Crystal  Space group  Case  Method  Remark  Result
CH3CHC adsorbed on the ScSi (010) face terminated by scandium and silicon (c axis shortest, b axis longest)  -  -  rev-vdW-DF2  this method missed its lab check  formation energy (against CH4(g) and H2(g)) 2.87 eV
gaseous HfI3⁻  -  anion of: hafnium triiodide  ωB97M-V//ωB97X-D3(BJ)  a ground state's spin is unsure; spin-contaminated  ground-state spin multiplicity 1
non-crystalline In–Ga–Zn oxide with [In]:[Ga]:[Zn] = 1:1:2  -  Ga atom (bonded to 4 O at 1.81 to 1.94 Å), melt-quench model no. 6, without defects  LAK on r²SCAN geometries  such values missed their lab check; a learned potential made the glass; the sign means little, as η is near 1  quadrupole coupling C_Q of ⁷¹Ga 20.7 MHz
bare Cu(111) slab  -  reaction RuO4 → RuO3* + O* at a full inhibitor layer of acetic acid (bound by AcOH → C2H3O2* + ½ H2; 6.7 per nm²), less one molecule per cell,, 1.48 nm² surface unit cell, gas-phase pressure of 10 Pa  transition-state theory on optB88-vdW//r²SCAN+rVV10  not checked against measurements; the inhibitors move aside, over an unknown barrier; with estimated vibrations  Arrhenius activation energy of the reaction from the adsorbed state (250 °C) 1.26 eV; log10 of the rate constant of the reaction from the adsorbed state in s⁻¹ (250 °C) 1.0; log10 of the reverse rate constant in s⁻¹ (250 °C) 12.1; log10 of the forward rate per site in s⁻¹, ignoring the reverse reaction (250 °C) 1.0
amorphous InGaZnO4 (a-InGaZnO4)  -  Ga atom (bonded to 4 O; 3.06 Å from the defect) at interstitial H (charge +1; as a hydroxyl; nearest metals Ga at 2.4 Å, Zn at 2.6 Å, Ga at 2.6 Å, Ga at 3.1 Å and Zn at 3.1 Å)  HSE06 on r²SCAN geometries  such values missed their lab check; a learned potential made the glass  quadrupole coupling C_Q of ⁷¹Ga 17.4 MHz
(111) surface of iridium with 25% of its fcc hollows occupied by oxygen in a 2×2 superstructure  -  C atom (in CO; bonded to O, and to O of the surface) of reacted dicobalt hexacarbonyl tert-butylacetylene (split into C10H10Co2O4 (on Ir), CO (on Ir and O) and CO2 (with O from the slab, with no bond to the surface)), areal coverage of 0.98 per square nanometer  RPBE ΔSCF on r²SCAN+rVV10 geometries  its lab check passed, but had no case like this; other products may be lower  core-level C 1s binding energy (from the Fermi level, calibrated to one measured line) 288.64 eV
bare α-Al2O3 (0001) substrate  -  C atom (bonded to H, N and C; C-N 1.35 Å, C-C 1.40 Å) of intact adsorbed pyrrole, areal coverage of 0.73 per square nanometer  PBEsol ΔSCF on r²SCAN+rVV10 geometries  not checked against measurements  core-level C 1s binding-energy shift (relative to C bonded to H, N and C in gaseous pyrrole) 0.16 eV
Mo  Im-3m, cubic  Ar interstitial migration  PBEsol on rescaled r²SCAN geometries  not checked against measurements  migration barrier for diffusion in three dimensions (without zero-point energy) 0.16 eV; migration barrier for diffusion in three dimensions (with zero-point energy from r2SCAN) 0.14 eV
single O atom inserted into amorphous Ti42Si8N50  -  not ZPE-corrected, mean across cells  DFT (r2SCAN)  not checked against measurements; a saddle's energy may be too low, if the glass itself settled; for H in metallic glasses such barriers are mostly above the measured ones; a learned potential made the glass  activation energy of permeation (per atom, from triplet O2 gas) -1.94 eV; activation energy of diffusion 2.81 eV
zinc-blende GaSb  F-43m  B on Sb's site, charge -2, no free-carrier scattering, 1e20 defects/cm³  r²SCAN + T-matrix and Boltzmann transport  this method missed its lab check on dopants that give free carriers  mean phonon-defect scattering rate from the mass change alone (0.5 THz) 0.044 ns⁻¹; mean phonon-defect scattering rate from the mass change alone (1 THz) 0.75 ns⁻¹; mean phonon-defect scattering rate from the mass change alone (1.5 THz) 6.5 ns⁻¹; mean phonon-defect scattering rate from the mass change alone (2 THz) 30 ns⁻¹; mean phonon-defect scattering rate from the mass change alone (3 THz) 23 ns⁻¹
initially bare monoclinic HfO2(-111), after replacing 10.7 O per nm² by S  -  1.31 nm² cell  HSE06//r²SCAN+rVV10  a rebuilt layer, which a real surface needn't reach  highest occupied level of the slab's upper half (relative to vacuum) -7.15 eV; lowest unoccupied level of the slab's upper half (relative to vacuum) -4.23 eV
saddle-point configuration for an inward C hop at the (Ni,Si)-terminated NiSi(111) surface  -  axes b < a < c, 1.3 C atoms/nm², between its most stable site on the surface and that up to 2.15 Å deep  rev-vdW-DF2  the saddle leads to a state with a displaced host atom  largest displacement of a host atom 1.10 Å; strain energy of the host lattice 1.27 eV
H-capped InP(001)-2×2  -  reaction H* → H(g) (desorption of a radical) at a surface P atom, a single H on every dimer, surface cell of 1.39 nm²  HSE06-D3(BJ)//r²SCAN+rVV10  not checked against measurements  desorption energy 3.37 eV
WO3  P2_1/c, monoclinic  Mg interstitial (Mg_i), at the chemical-potential limit giving the lowest formation energy, Δμ(Mg) = -4.37 eV (elemental reference)  r²SCAN with HSE06 band edges + a hydrogenic model with r²SCAN's band mass  a lower state may be missing; not checked against measurements  formation energy with Fermi level at valence band top (charge +1) -1.56 eV; formation energy with Fermi level at valence band top (charge 0) 1.53 eV
Hf(NEt2)4 adsorbed on β-Si3N4(0001) with 6.0 F and 6.0 NH per nm²  -  coverage 0.67 per nm², intact  rev-vdW-DF2//r²SCAN+rVV10  not checked against measurements  adsorption energy (negative if bound) -0.72 eV
rock-salt ZrN  Fm-3m, cubic  vacancy on the Zr sublattice (V_Zr)  DFT-PBEsol  not checked against measurements  change in formation energy at a hydrostatic volume change of -1.5% -83 meV; change in formation energy at a hydrostatic volume change of +1.5% 71 meV; change in formation energy at -2% biaxial strain in the (001) plane -247 meV; change in formation energy at +2% biaxial strain in the (001) plane 90 meV; change in formation energy at -1% strain under uniaxial stress along [100] -46 meV; change in formation energy at +1% strain under uniaxial stress along [100] 24 meV